scandium palladium silicide Sc2Pd3Si5 [Ibam]
functional: r2SCAN meta-GGA
mean imaginary part of the interband dielectric function from 800 to 2500 nm: 33

Mg-Nb-Pd compound MgNbPd4 [C2/m]
functional: r2SCAN meta-GGA
mean imaginary part of the interband dielectric function from 800 to 2500 nm: 40

CaIn5S8 [F-43m]
functional: r2SCAN+rVV10
mean imaginary part of the interband dielectric function from 800 to 2500 nm: 1.4

Hf4Ru3Ir [I4/mmm]
functional: r2SCAN meta-GGA
mean imaginary part of the interband dielectric function from 800 to 2500 nm: 26

WTi4C4N [R-3m]
functional: r2SCAN meta-GGA
mean imaginary part of the interband dielectric function from 800 to 2500 nm: 29

dysprosium platinum aluminum silicide Dy2PtAl6Si4 [R-3m]
functional: r2SCAN meta-GGA
mean imaginary part of the interband dielectric function from 800 to 2500 nm: 18

titanium palladium telluride TiPd9Te2 [P4/mmm]
functional: r2SCAN meta-GGA
mean imaginary part of the interband dielectric function from 800 to 2500 nm: 39

lanthanum palladium selenide LaPd4Se2 [P4_2/mnm]
functional: r2SCAN meta-GGA
mean imaginary part of the interband dielectric function from 800 to 2500 nm: 17

Ti4Ru5Zn [P4/mmm]
functional: r2SCAN meta-GGA
mean imaginary part of the interband dielectric function from 800 to 2500 nm: 15

Ca2Pt2Al3Sn [Cm]
functional: r2SCAN meta-GGA
mean imaginary part of the interband dielectric function from 800 to 2500 nm: 29

Hf2Rh2Au [P4/mbm]
functional: r2SCAN meta-GGA
mean imaginary part of the interband dielectric function from 800 to 2500 nm: 43

palladium gold silicide Pd8AuSi2 [Immm]
functional: r2SCAN meta-GGA
mean imaginary part of the interband dielectric function from 800 to 2500 nm: 46

Co-Pt-Be compound CoPt4Be [P4/mmm]
functional: r2SCAN meta-GGA
mean imaginary part of the interband dielectric function from 800 to 2500 nm: 47

lanthanum rhodium gold silicide La2Rh2AuSi3 [Amm2]
functional: r2SCAN meta-GGA
mean imaginary part of the interband dielectric function from 800 to 2500 nm: 25

Pt-Zn compound Pt3Zn2 [P4/mmm]
functional: r2SCAN meta-GGA
mean imaginary part of the interband dielectric function from 800 to 2500 nm: 38

Mg-Pd-Au compound Mg2Pd6Au [P4_2/mnm]
functional: r2SCAN meta-GGA
mean imaginary part of the interband dielectric function from 800 to 2500 nm: 45

Pt-Ag-Zn compound Pt2AgZn3 [P4/mmm]
functional: r2SCAN meta-GGA
mean imaginary part of the interband dielectric function from 800 to 2500 nm: 26

Ta4Ga2N [Pbam]
functional: r2SCAN meta-GGA
mean imaginary part of the interband dielectric function from 800 to 2500 nm: 30

Ti-Ir-Ga compound Ti3Ir2Ga [P4/mmm]
functional: r2SCAN meta-GGA
mean imaginary part of the interband dielectric function from 800 to 2500 nm: 29

scandium rhodium phosphide ScRh3P2 [C2/m]
functional: r2SCAN meta-GGA
mean imaginary part of the interband dielectric function from 800 to 2500 nm: 29

nickel silver antimonide Ni3AgSb8 [R-3]
functional: r2SCAN meta-GGA
mean imaginary part of the interband dielectric function from 800 to 2500 nm: 52

Cr-Mn-Co compound Cr2MnCo [Pmmm]
functional: r2SCAN meta-GGA
mean imaginary part of the interband dielectric function from 800 to 2500 nm: 26

copper palladium sulfide CuPdS2 [Pmna]
functional: r2SCAN meta-GGA
mean imaginary part of the interband dielectric function from 800 to 2500 nm: 8.0

LaPd2Bi2 [P4/nmm]
functional: r2SCAN+rVV10
mean imaginary part of the interband dielectric function from 800 to 2500 nm: 32

Hf-Ru-Ga compound Hf2RuGa3 [P6_3/mmc]
functional: r2SCAN meta-GGA
mean imaginary part of the interband dielectric function from 800 to 2500 nm: 29

Rh-Cu-In compound Rh6CuIn5 [Cmmm]
functional: r2SCAN meta-GGA
mean imaginary part of the interband dielectric function from 800 to 2500 nm: 25

Sc-Cu-Zn-Al compound Sc4CuZnAl2 [R-3m]
functional: r2SCAN meta-GGA
mean imaginary part of the interband dielectric function from 800 to 2500 nm: 18

L11 AgPd [R-3m]
functional: r2SCAN meta-GGA
mean imaginary part of the interband dielectric function from 800 to 2500 nm: 21

Sr-Ca-Zn-In compound SrCaZn2In2 [P-3m1]
functional: r2SCAN meta-GGA
mean imaginary part of the interband dielectric function from 800 to 2500 nm: 26

Hf-Cu-Zn compound HfCuZn2 [F-43m]
functional: r2SCAN meta-GGA
mean imaginary part of the interband dielectric function from 800 to 2500 nm: 9.8

Ti4PSe5 [C2/m]
functional: r2SCAN meta-GGA
mean imaginary part of the interband dielectric function from 800 to 2500 nm: 22

zirconium vanadium germanide ZrVGe [P4/nmm]
functional: r2SCAN meta-GGA
mean imaginary part of the interband dielectric function from 800 to 2500 nm: 31